First-principles data

Compound	Symmetry	Method	θ_D from elastic constants [K]
Ba2SO	P4/mmm	DFT (PBEsol)	272.9
Ru3Ag	P4/mmm	DFT (r2SCAN)	410.2